Simulation summary

Within r²SCAN, Zr3TiN5 in C2/m, no. 12 is found to have a volume of 12 Å³/atom.
ScRe2CoB3 in Cmcm was studied in r²SCAN, where its volume equals 10 Å³/atom.
Ba3Sn3Bi4 in R3m, no. 160 was studied in r²SCAN, where its volume equals 45 Å³/atom.
Within r²SCAN, Co2Ni4Ge3 in Pnma is found to have a volume of 12 Å³/atom.
InSi in P-3m1, no. 164 was studied in r²SCAN, where its volume equals 24 Å³/atom.
Within r²SCAN, Na3Zn2P3 in Imma (no spin) is found to have a volume of 20 Å³/atom.
VRu3Si2 in Cmcm was studied in r²SCAN, where its volume equals 13 Å³/atom.
Mo3Al4B2 in Cmcm, no. 63 was studied in r²SCAN, where its volume equals 13 Å³/atom.
CuMoO3 in C2/c, no. 15 was studied in r²SCAN, where its volume equals 12 Å³/atom.
Within r²SCAN, Mo5Si2 in Pmmm, no. 47 is found to have a volume of 15 Å³/atom.
Within r²SCAN+rVV10, ordered AlSe0.5S1.5 in P-1, no. 2 (no spin) is found to have a volume of 22 Å³/atom.
Within r²SCAN, B3C10N3 in Cm, no. 8 is found to have a volume of 9 Å³/atom.